compound	space group	case	functional	remark	result
MgCdSn₂O₆	R3, no. 146	+0.75% biaxial strain in the (10-10) plane	SevenNet-0 (machine-learned potential)	-	energy relative to the unstrained cell 0.871 meV/atom; mean in-plane stress, positive in tension 1.458 GPa
ZnAl₆SiN₈	Pm, no. 6	+1.5% biaxial strain in the (010) plane, other dimensions held	GGA-PBE	-	energy relative to the unstrained cell 6.640 meV/atom; mean in-plane stress, positive in tension 6.496 GPa
scandium orthoaluminate	C2/m, no. 12	-2.25% uniaxial strain along [100], other dimensions held	rigid-ion Morse (force field)	-	energy relative to the unstrained cell 4.876 meV/atom; uniaxial stress, positive in tension -6.436 GPa
In₃GaSe₄	I4̄2m, no. 121	+1% biaxial strain in the (001) plane, other dimensions held	CHGNet 0.3.0 (machine-learned potential)	-	energy relative to the unstrained cell 0.672 meV/atom; mean in-plane stress, positive in tension 0.338 GPa
WC-type tungsten mononitride	-	-1.6% uniaxial strain along [1-100]	SevenNet-0 (machine-learned potential)	-	energy relative to the unstrained cell 2.727 meV/atom; uniaxial stress, positive in tension -5.295 GPa
HgZnS₂	P3m1, no. 156	-0.5% biaxial strain in the (10-10) plane	Stillinger-Weber (force field)	-	energy relative to the unstrained cell 0.458 meV/atom; mean in-plane stress, positive in tension -0.662 GPa
NaBaCeSbO6	F-43m	-1.5% uniaxial strain along [111], other dimensions held	GGA-PBEsol	-	energy relative to the unstrained cell 2.292 meV/atom; uniaxial stress, positive in tension -3.139 GPa
Ta2O5	Cmmm	-1.2% biaxial strain in the (001) plane	GGA-PBEsol	-	energy relative to the unstrained cell 8.147 meV/atom; mean in-plane stress, positive in tension -7.694 GPa
A15 Mo₃Al	-	-2.4% biaxial strain in the (001) plane	EAM (force field)	-	energy relative to the unstrained cell 25.63 meV/atom; mean in-plane stress, positive in tension -10.67 GPa
GeSb2S4	R3m	+1.5% biaxial strain in the (0001) plane, other dimensions held	rev-vdW-DF2	-	energy relative to the unstrained cell 3.512 meV/atom; mean in-plane stress, positive in tension 1.716 GPa
Fe₃Co₄Ni₅	P2/m, no. 10	+4.5% shear strain between [001] and [010]	MEAM (force field)	-	energy relative to the unstrained cell 8.101 meV/atom; shear stress 5.130 GPa
Sn₂GeTe₃	P3̄m1, no. 164	-1% uniaxial strain along [0001]	GGA-PBEsol	doubtful	energy relative to the unstrained cell 0.348 meV/atom